Calculated properties

Compound  Space group  Case  Theory  Remark  Result
gas-phase dissociation ReO2Me⁻ → ReO2⁻ + CH3  -  -  ωB97M-V//ωB97X-D3(BJ)  not checked against measurements  dissociation energy at 0 K 3.03 eV
product complex of the gas-phase ligand exchange Al(N(CH3)2)3 + AlH3 → AlH(N(CH3)2)2 + AlH2(N(CH3)2)  -  multiplicity = 1  ωB97M-V//ωB97X-D3(BJ)  not checked against measurements  enthalpy at 298 K relative to the separated reactants -250.5 kJ/mol
gas-phase EI fragmentation pathway Zr(SiH3)Cl3 + e⁻ → Zr(SiH3)Cl2 + Cl⁺ + 2e⁻  -  -  ωB97M-V//ωB97X-D3(BJ)  not checked against measurements  thermochemical threshold energy at 0 K 18.09 eV
Ru(0001) with a (2×2) overlayer of 0.25 ML O in hcp hollow sites  -  reaction H2 → H* + H* (with one H going to the surface's O), cell footprint 1.01 nm²  r2SCAN+rVV10  -  H-O distance at the transition state (a bond that the reaction forms) 1.28 Å; H-H distance at the transition state (a bond that the reaction breaks) 1.10 Å; lower bound on the transition state's imaginary frequency 1509 cm-1
aqueous cleavage of the Si-P bond of SiH2(OH)-PH2 (a cluster model of phosphorus-doped silicon) by HF2⁻  -  3 additional explicit H₂O, etchant at 1 mol L⁻¹, associative reaction path  ωB97M-V/SMD//B3LYP-D4  this method missed its lab check; the change with temperature is unreliable; rough, as its top isn't a saddle  Gibbs energy barrier at 80 °C (largest rise from the reactants or any minimum reached first) 59.1 kJ/mol; log10 of the Eyring rate per bond in s⁻¹ (80 °C, 1 mol/L of etchant) 4.1
CH3O(ads) → HCHO(ads) + H(ads) on TiN(100) with mixed N/Ti termination  -  -  rev-vdW-DF2  this method missed its lab check  activation barrier from the adsorbed reactant 1.69 eV
Si3N4/GaN stack with interfaces on the polar GaN faces  -  Si atom (bonded to 3 N at 1.73 to 2.10 Å and 1 Ga at 2.52 Å; 2.5 Å from the defect's centre; 1.7 Å into the amorphous Si3N4 from the interface at the Ga face (0001) of GaN) at a Ga dangling bond (backed by three N) (charge -1; 0.5 Å into the GaN from the interface at the Ga face (0001) of GaN) in a stack  PBEsol ΔSCF on HSE06 geometries  atoms' shifts narrowly missed their lab check; one small model of the interface; the defect has rebonded away from its first site; the frozen core made Si's shifts 12% too large in test molecules  core-level Si 2p binding-energy shift (relative to the mean line inside the amorphous Si3N4 without the defect) -0.82 eV; initial-state part of the Si 2p shift (relative to the mean line inside the amorphous Si3N4 without the defect) -0.22 eV; final-state (screening) part of the Si 2p shift (relative to the mean line inside the amorphous Si3N4 without the defect) -0.60 eV
clean W(110)  -  reaction HfCp(NMe2)3 → C11H22HfN3* + H* (by C-H scission; HfCp(NMe2)3 = (cyclopentadienyl)tris(dimethylamido)hafnium) at a full inhibitor layer of trichloro(propyl)silane (bound by Si(nPr)Cl3 → SiC3H7* + 3 Cl*; 1.3 per nm²), cell footprint 1.48 nm²  r2SCAN+rVV10  the inhibitors move aside, over an unknown barrier  reacting C-H distance at the transition state 1.60 Å; reacting H-W distance at the transition state 1.83 Å; reacting C-W distance at the transition state 2.59 Å
unsupported 3-cation-layer HfO2 (010) slab cleaved from the monoclinic P21/c phase  -  before adsorption  r2SCAN+rVV10  not checked against measurements; it may have no barrier to the lower form; only metastable  mean cation Bader charge in cation layer 1 (counted from the surface, mean of both faces) 2.58 e; mean cation Bader charge in cation layer 2 (counted from the surface, mean of both faces) 2.65 e
amorphous Si3N4 with 4.3 F and 4.3 NH per nm²  -  reaction HfCp(NMe2)3 → Hf(C5H5)(NMe2)2* + NMe2* (opening one of the surface's Si-N bonds; HfCp(NMe2)3 = (cyclopentadienyl)tris(dimethylamido)hafnium), 1.16 nm² cell, gas at 10 Pa  transition-state theory on ωB97M-V//r2SCAN+rVV10  r2SCAN+rVV10 missed its lab check on sticking probabilities; a higher saddle may lie on the way; crowded by its periodic images; its edge-sharing tetrahedra may be unusually reactive; one patch of a glass that a learned potential made; the adsorbed molecule has a nearly broken bond; the product can fall back, so it assumes a further step that takes 1 s; the saddle covers only part of the step; the slab has a lower form; with estimated vibrations  log10 of the net rate per site in s⁻¹, ignoring competing reactions (150 °C) -4.8; log10 of the net rate per site in s⁻¹, ignoring competing reactions (250 °C) -7.5; log10 of the net rate per site in s⁻¹, ignoring competing reactions (350 °C) -9.4; log10 of the net rate per site in s⁻¹, ignoring competing reactions (450 °C) -10.7
Ag + Sb system (two neutral atoms in free space)  -  state: lowest found, ratio: interaction energy / unscreened nuclear repulsion energy  scalar-relativistic r2SCAN  not checked against measurements  screening function (0.8 Å apart) 0.0155; screening function (0.9 Å apart) 0.0110; screening function (1 Å apart) 0.00789; screening function (1.1 Å apart) 0.00565; screening function (1.2 Å apart) 0.00395; screening function (1.3 Å apart) 0.00274
H_ad–Co_W complex, free-standing 2H-phase WS2 single layer  -  -  r2SCAN+rVV10  not checked against measurements  binding energy (positive if they attract) (between neutral defects) 2.20 eV
short-circuited SrIrO3/PbTiO3/SrIrO3 (001) capacitor with a tetragonal P4mm film and IrO2-terminated electrodes  -  17 cation planes thick, ending in PbO, cubic perovskite SrIrO3 strained to fit the film, abrupt single-domain model, planes counted from the interface that the polarization points away from  r2SCAN+rVV10  not checked against measurements  density of states at the Fermi level in cation plane 13 6.4e-05 per eV per cation; density of states at the Fermi level in cation plane 14 0.0014 per eV per cation; density of states at the Fermi level in cation plane 15 0.0043 per eV per cation; density of states at the Fermi level in cation plane 16 0.018 per eV per cation; density of states at the Fermi level in cation plane 17 0.16 per eV per cation
amorphous InGaZnO4 quenched at 3 K/ps  -  In atom (bonded to 6 O; 3.78 Å from the defect) at interstitial H (charge -1; as H on metal; nearest metals In at 1.8 Å, Ga at 1.9 Å, Ga at 2.5 Å, Ga at 2.8 Å and In at 3.8 Å)  r2SCAN meta-GGA  such values missed their lab check, which had only other elements; a learned potential made the glass; usually not the lowest form at this charge; includes a lasting rearrangement of the glass  quadrupole coupling C_Q of ¹¹⁵In -92 MHz; field-gradient asymmetry η 0.10
an O vacancy in amorphous In-Zn oxide (In:Zn = 5:1)  -  Fermi level at the conduction band minimum, against ½O2  HSE06 (relaxed in HSE06)  a learned potential made the glass; not checked against measurements  standard deviation over samples of the lowest formation energy plus long-range migration barrier (charge +2) 0.28 eV
amorphous HfO2 on amorphous InGaZnO4  -  Ga atom (bonded to 5 O at 1.84 to 2.11 Å; 6.9 Å into the amorphous InGaZnO4 from the interface) in a stack  r2SCAN ΔSCF on HSE06 geometries  atoms' shifts narrowly missed their lab check; one small model of the interface  core-level Ga 2p binding-energy shift (relative to the mean line inside the amorphous InGaZnO4) 0.26 eV
interstitial Ir in amorphous Si3N4  -  in the -1 charge state, mean over the most stable site of each cell  r2SCAN meta-GGA  this method missed its lab check; a learned potential made the glass; the guest binds to a flaw of the glass in some cells  distance from Ir to its nearest atom 2.08 Å
a-SiO2 with 4.1 OH/nm²  -  etch step (*O)3SiF + HF(g) → (*O)2SiF2 + *OH (HF breaking the Si-O back bond), initial bond lengths at one Si site: Si–F 1.58 Å, Si–O 1.60, 1.61, 1.63 Å, cell area 1.45 nm²  HSE06-D3(BJ)//r2SCAN+rVV10  not checked against measurements; one patch of a glass that a learned potential made; one site of one small amorphous model; the reference surface relaxed to a lower form; the surface is metastable, as it has a lower form  adsorption energy before reaction (negative if bound) -0.40 eV; reaction energy (from the separated reactants to the product) -1.30 eV
clean InP (110) facet  -  reaction Si (adatom) + In (top layer) → Si (top layer) + In (adatom) (an adatom's exchange into the top layer), cell cross-section 1.47 nm² parallel to the surface  r2SCAN+rVV10  not checked against measurements  reaction energy -1.24 eV
ZrO2 (polar orthorhombic Pca2₁) doped with Mg on 3.12% of the cation sublattice and charge-balanced by vacancies on 1.56% of O sites  -  (111)-oriented film at -3% biaxial strain, single Zr31MgO63 special quasirandom structure  r2SCAN+rVV10  -  mean Bader charge of Mg 1.76 e; mean Bader charge of Zr 2.68 e; mean Bader charge of O -1.35 e
Mn/Cl/Si(100)-(2×1) (single Mn adatom, one Cl per dimer atom)  -  -  rev-vdW-DF2  the same calculation in r2SCAN+rVV10 missed its lab check on barriers; the adatom is metastable, as it's lower once it enters or rearranges the surface; it may sink or react before it hops; assumes that the spin changes freely along the path  hopping diffusion barrier in the easiest direction 0.117 eV
3C-SiC  F-43m  Pt_{C} defect, 1×10²⁰ cm⁻³ of defects in the +2 charge state, neglecting phonon-carrier scattering  PBEsol (partly with r2SCAN force constants) + T-matrix and Boltzmann transport  the same calculation in r2SCAN missed its lab check on dopants that give free carriers; the defect's scattering is probably a little low; from a small supercell, whose images affect the defect strongly  lattice thermal conductivity at 300 K (with only the defect's force-constant change) 264 W/(m K)
the gas-phase reaction MoCp2 + HOSiH2OSiH2OH → MoH(OSiH2OSiH2OH)Cp2  -  second reactant: a molecular model of a pair of neighbouring silanols; surface modeled: silica  transition-state theory with Eckart tunneling on PBE0-D3(BJ)//ωB97X-D3(BJ)  not checked against measurements; a proton relay through the neighboring OH wasn't searched, and can be far lower; needs a change of spin, so may be far slower  log10 of the rate constant in cm³ molecule⁻¹ s⁻¹ (100 °C, singlet path, high-pressure limit) -18.2; log10 of the rate constant in cm³ molecule⁻¹ s⁻¹ (200 °C, singlet path, high-pressure limit) -18.0; log10 of the rate constant in cm³ molecule⁻¹ s⁻¹ (300 °C, singlet path, high-pressure limit) -17.9; log10 of the rate constant in cm³ molecule⁻¹ s⁻¹ (400 °C, singlet path, high-pressure limit) -17.8
the reaction CH3CH* → CH3C* + H* on Mo(321)  -  -  RPBE//rev-vdW-DF2  not checked against measurements  reaction energy (each species adsorbed separately) -0.69 eV